DFT results

Formula; System; Method; Remark; Surface energy σ (mean of both faces, relative to the crystal and free H2O at 0 K) [J/m^2]
substrate-free HfO₂ film 6 cation layers thick, cut parallel to the (110) plane of the tetragonal P42/nmc crystal; reference cell for hkl: 3.6 × 3.6 × 5.2 Å, adsorbate loading per face: 3 H₂O per 26 Å²; HSE06 on r2SCAN+rVV10 geometries; the same calculation in r2SCAN+rVV10 missed its lab check; -0.4